First-principles data

HSE06+D3(BJ) gives Si3GeTe4I4 in P1 (-2.25% biaxial strain in the (010) plane, other dimensions held) a theoretical band gap of 1.32 eV.
DFT (PBEsol) predicts that ordered Hg$_{0.6}$Zn$_{0.4}$Te in I$\bar{4}$m2 has an elastic constant C44 of 23.85 GPa, a Poisson's ratio (Hill average) of 0.332, a longitudinal speed of sound in a polycrystal of 3.066 km/s, a transverse speed of sound in a polycrystal of 1.538 km/s and an elastic Debye temperature of 162.2 K.
HSE06 hybrid DFT predicts that Al4AsSbBi2 in P2/m (at 1.5 GPa) has a density of states within about 0.2 eV of the Fermi level of 0.367 states/eV per atom.
MS0 predicts that Pt2Rh in P-3m1 has a density of states within about 0.2 eV of the Fermi level of 1.612 states/eV per atom and a mean Fermi velocity of 4.045 10⁵ m/s.
optB88-vdW gives Ca$_{4}$AuZn in P4/mmm a volume of 29.6 Å³/atom.
mBJ predicts that chalcopyrite CuBSe$_{2}$ ([110] axis strained uniaxially by +3%) has a theoretical smallest direct gap of 1.859 eV.
r2SCAN meta-GGA predicts that Zr2AgCu in P4mm has a phonon-limited resistivity at 300 K of 18.4 μΩ cm.
rVV10+U+SOC predicts that CeSnO$_{4}$ in P4/mmm (under biaxial strain of -1.5% in the (001) plane) has a lowest optical phonon at the zone centre (negative if imaginary) of -266.3 cm⁻¹.
r2SCAN+D3(BJ) predicts that Mg$_{2}$SnO$_{4}$ in Pbam has a highest zone-centre vibration of the computed cell of 712.7 cm⁻¹.
DFT (PBEsol) gives Sr$_{2}$Cu in Fm$\bar{3}$m (lattice parameters set to Sr$_{2}$Rh values) (remark: doubtful) an electron-phonon coupling constant λ of 0.925 and an electrons' mean free path at 300 K of 2.501 nm.
HSE06 hybrid DFT gives Sn$_{4}$Pb$_{2}$SiC in I$\bar{4}$ a highest zone-centre vibration of the computed cell of 531.7 cm⁻¹ and an energy of mixing from Sn2PbSi and Sn2PbC in the I-42d structure of 2.296 meV/atom.
HSE06 hybrid DFT predicts that PdAl in Pmmn (lattice parameters set to NiAl values) has a lowest optical phonon at the zone centre (negative if imaginary) of 119.2 cm⁻¹.
DFT (PBEsol) gives Be2Cd4SeTe5 in P3m1 a hole mass (harmonic mean over directions) of 0.232 m_e.
SCAN+rVV10 predicts that Hf2TaAl in P4/mmm has a formation energy of -0.19 eV/atom.
TM predicts that CsLaS$_{2}$ in R3m has a volume of 32.1 Å³/atom.
r2SCAN+SOC gives In5Ga2Sb7 in I-4m2 (remark: doubtful: it includes the strain energy of another functional's geometry) a formation energy of -0.23 eV/atom.